Computed values

* SnO2 with an amorphous structure, one Ne atom, at one cell's bottleneck, in a ring of 4 Sn and 4 O atoms, centred 0.65 Å from the nearest atom of the undisturbed glass, closest contact Ne to O 2.18 Å: r2SCAN+rVV10 (remark: a learned potential made the glass; bonds of the glass change) diffusion jump length λ 2.4 Å, largest net host-atom displacement for the hop across the barrier 1.0 Å, hopping barrier for that one jump from its shallower minimum, using coarser settings 0.08 eV, energy barrier for that single jump from its lower-energy side at coarser settings 0.61 eV